First-principles data

crystal; symmetry; case; functional; ΔE_sub [eV]
chalcopyrite-type CuPN2; -; Ge substituting for N, 1 out of 16; DFT (PBEsol); 4.30
As2O3; C2; Ge substituting for As, 1 out of 12; HSE06+D3(BJ); 0.69
trirutile MgTa2O6; -; Zr substituting for Ta, 1 out of 8; PET-OMat-S (machine-learned potential); 0.62
V2NiSi2; C2/m; Fe substituting for Ni, 1 out of 6; MACE-MPA-0 (machine-learned potential); 0.38